According to ωB97X-D3(BJ), the gas-phase protolysis ZrF4 + CH3CH(CH3)OH → Zr(CH3CH(CH3)O)F3 + HF has an entropy of activation at 298 K and 1 bar (singlet pathway, from separated reactants) of -169.7 J/(mol K) and a zero-point vibrational energy contribution to the enthalpy of activation from separated reactants along the singlet path of -3.5 kJ mol⁻¹. At the ωB97X-D3(BJ) level, the gas-phase protolysis MoOF4 + CH3CH(CH3)OH → MoO(CH3CH(CH3)O)F3 + HF shows an entropy of activation at 298 K and 1 bar (singlet pathway, from separated reactants) of -175.4 J/(mol K) and a zero-point vibrational energy contribution to the enthalpy of activation from separated reactants along the singlet path of -4.7 kJ mol⁻¹. At the ωB97X-D3(BJ) level, the gas-phase abstraction Rh(C2H4)2(acac) + Br → Rh(CH3C(O)CHC(CH2)O)(C2H4)2 + HBr (acac: acetylacetonate) shows an entropy of the doublet transition state relative to the separated reactants at 298 K and 1 bar of -111.1 J/(mol K) and a ZPE contribution to ΔH‡ relative to the separated reactants on the doublet surface of -19.7 kJ mol⁻¹. At the ωB97X-D3(BJ) level, the homogeneous gas-phase protolytic reaction between SiHCl2OCH3 and CH3OH producing SiCl2(OCH3)2 and H2 shows an entropy of activation at 298 K and 1 bar (singlet pathway, from separated reactants) of -171.4 J/(mol K) and a zero-point vibrational energy contribution to the enthalpy of activation from separated reactants along the singlet path of -4.4 kJ mol⁻¹. At the ωB97X-D3(BJ) level, WO2Cl2 + SiHCl3 → WO2(SiCl3)Cl + HCl (silylation, gas phase) shows an entropy of activation at 298 K and 1 bar (singlet pathway, from separated reactants) of -160.0 J/(mol K) and a zero-point vibrational energy contribution to the enthalpy of activation from separated reactants along the singlet path of -7.0 kJ mol⁻¹. According to ωB97X-D3(BJ), the gas-phase protolysis Pt(CH3)CpI2 + HI → PtCpI3 + CH4 has an entropy of activation at 298 K and 1 bar (singlet pathway, from separated reactants) of -146.6 J/(mol K) and a zero-point vibrational energy contribution to the enthalpy of activation from separated reactants along the singlet path of -0.8 kJ mol⁻¹. At the ωB97X-D3(BJ) level, the homogeneous gas-phase protolytic reaction between TiI4 and HBr producing TiBrI3 and HI shows an entropy of activation at 298 K and 1 bar (singlet pathway, from separated reactants) of -119.9 J/(mol K) and a zero-point vibrational energy contribution to the enthalpy of activation from separated reactants along the singlet path of -5.2 kJ mol⁻¹. According to ωB97X-D3(BJ) (ωB97X-V for some structures), the gas-phase reaction Mo(MeCp)(CO)2(NO) + Si(NH2)4 → Mo(NHSi(NH2)3)(CO)2(NO) + MeCpH (second reactant: a molecular model of an amino group; surface modeled: silicon nitride; MeCpH: 1-methylcyclopentadiene) (remark: another of the model's groups binds in the highest saddle, which may lie too low) has an entropy of activation at 298 K and 1 bar (singlet pathway, from separated reactants) of -189.2 J/(mol K) and a zero-point vibrational energy contribution to the enthalpy of activation from separated reactants along the singlet path of -10.3 kJ mol⁻¹. At the ωB97X-D3(BJ) level, the gas-phase abstraction Rh(EtCp)(chd) + CH3 → Rh(cyclo[CH2CHCHCHCHCH])(EtCp) + CH4 (chd: 1,3-cyclohexadiene) shows an entropy of the doublet transition state relative to the separated reactants at 298 K and 1 bar of -135.2 J/(mol K) and a ZPE contribution to ΔH‡ relative to the separated reactants on the doublet surface of -3.5 kJ mol⁻¹. At the ωB97X-D3(BJ) level, the gas-phase ligand exchange via proton transfer IrF6 + (CH3)2NNH2 → Ir(CH3N(CH3)NH)F5 + HF shows a ΔS‡ at 298 K and 1 bar, quartet path, relative to separated reactants of -131.4 J/(mol K) and a ZPE(TS) − ZPE(reactants), quartet path, reactants at infinite separation of -5.4 kJ mol⁻¹. At the ωB97X-D3(BJ) level, the gas-phase addition reaction of VOCl3 with Si2H6 giving V(SiH3O)(SiH3)Cl3 shows an entropy of activation at 298 K and 1 bar (singlet pathway, from separated reactants) of -178.1 J/(mol K) and a zero-point vibrational energy contribution to the enthalpy of activation from separated reactants along the singlet path of 8.6 kJ mol⁻¹. According to ωB97X-D3(BJ), TaCl5 + GeH3 → TaCl4 + GeH3Cl (abstraction, gas phase) has an entropy of the doublet transition state relative to the separated reactants at 298 K and 1 bar of -156.9 J/(mol K) and a ZPE contribution to ΔH‡ relative to the separated reactants on the doublet surface of 8.6 kJ mol⁻¹. According to ωB97X-D3(BJ), the gas-phase abstraction Mo(PhMe)2 + CH3 → Mo(cyclo[C(CH2)CHCHCHCHCH])(PhMe) + CH4 has an entropy of the doublet transition state relative to the separated reactants at 298 K and 1 bar of -135.1 J/(mol K) and a ZPE contribution to ΔH‡ relative to the separated reactants on the doublet surface of -2.1 kJ mol⁻¹. At the ωB97X-D3(BJ) level, the gas-phase abstraction RhH(CO)4 + NH2 → Rh(CO)4 + NH3 shows an entropy of the doublet transition state relative to the separated reactants at 298 K and 1 bar of -119.7 J/(mol K) and a ZPE contribution to ΔH‡ relative to the separated reactants on the doublet surface of 4.5 kJ mol⁻¹. According to ωB97X-D3(BJ), the homogeneous gas-phase protolytic reaction between MoCl3F and HF producing MoCl2F2 and HCl has a transition-state entropy relative to the separated reactants at 298 K and 1 bar for the triplet pathway of -141.4 J/(mol K) and a zero-point energy contribution to the activation enthalpy relative to the separated reactants on the triplet pathway of 4.6 kJ mol⁻¹. At the ωB97X-D3(BJ) level, the gas-phase abstraction Ru(chd)(CO)3 + O → Ru(cyclo[CH2CHCHCHCHCH])(CO)3 + OH (chd: 1,3-cyclohexadiene) shows a transition-state entropy relative to the separated reactants at 298 K and 1 bar for the triplet pathway of -110.0 J/(mol K) and a zero-point energy contribution to the activation enthalpy relative to the separated reactants on the triplet pathway of -15.1 kJ mol⁻¹. According to ωB97X-D3(BJ), the protolytic ligand exchange Hf(N(CH3)2)4 + CH3OH → Hf(N(CH3)2)3(CH3O) + HN(CH3)2 in the gas phase has an entropy of activation at 298 K and 1 bar (singlet pathway, from separated reactants) of -179.1 J/(mol K) and a zero-point vibrational energy contribution to the enthalpy of activation from separated reactants along the singlet path of 1.3 kJ mol⁻¹. At the ωB97X-D3(BJ) level, the homogeneous gas-phase protolytic reaction between NbClF4 and HCl producing NbCl2F3 and HF shows an entropy of activation at 298 K and 1 bar (singlet pathway, from separated reactants) of -149.3 J/(mol K) and a zero-point vibrational energy contribution to the enthalpy of activation from separated reactants along the singlet path of 0.7 kJ mol⁻¹. According to ωB97X-D3(BJ), the gas-phase ligand-exchange reaction TaH(CH3)2Cl2 + SiH4 → TaH2(CH3)Cl2 + SiH3CH3 has an entropy of activation at 298 K and 1 bar (singlet pathway, from separated reactants) of -175.3 J/(mol K) and a zero-point vibrational energy contribution to the enthalpy of activation from separated reactants along the singlet path of 18.5 kJ mol⁻¹. According to ωB97X-D3(BJ), the homogeneous gas-phase protolytic reaction between W(OH)3Cl2 and H2O producing W(OH)4Cl and HCl (remark: a structure keeps a stray imaginary mode) has an entropy of the doublet transition state relative to the separated reactants at 298 K and 1 bar of -149.4 J/(mol K) and a ZPE contribution to ΔH‡ relative to the separated reactants on the doublet surface of -6.0 kJ mol⁻¹. At the ωB97X-D3(BJ) level, the homogeneous gas-phase protolytic reaction between Al(C2H5)(CH3O)2 and CH3OH producing Al(CH3O)3 and C2H6 shows an entropy of activation at 298 K and 1 bar (singlet pathway, from separated reactants) of -164.6 J/(mol K) and a zero-point vibrational energy contribution to the enthalpy of activation from separated reactants along the singlet path of -4.5 kJ mol⁻¹. According to ωB97X-D3(BJ), the gas-phase protolysis SiBr4 + CH3SH → SiBr3SCH3 + HBr has an entropy of activation at 298 K and 1 bar (singlet pathway, from separated reactants) of -159.0 J/(mol K) and a zero-point vibrational energy contribution to the enthalpy of activation from separated reactants along the singlet path of -1.2 kJ mol⁻¹. At the ωB97X-D3(BJ) level, the gas-phase abstraction Ru(MeCp)2 + NH2 → Ru(cyclo[C(CH2)CHCHCHCH])(MeCp) + NH3 shows an entropy of the doublet transition state relative to the separated reactants at 298 K and 1 bar of -139.8 J/(mol K) and a ZPE contribution to ΔH‡ relative to the separated reactants on the doublet surface of -1.5 kJ mol⁻¹. According to ωB97X-D3(BJ), the ligand exchange Sb(N(CH3)2)3(g) + SiH2Cl2(g) → Sb(N(CH3)2)2Cl(g) + SiH2ClN(CH3)2(g) has an entropy of activation at 298 K and 1 bar (singlet pathway, from separated reactants) of -209.3 J/(mol K) and a zero-point vibrational energy contribution to the enthalpy of activation from separated reactants along the singlet path of 10.2 kJ mol⁻¹.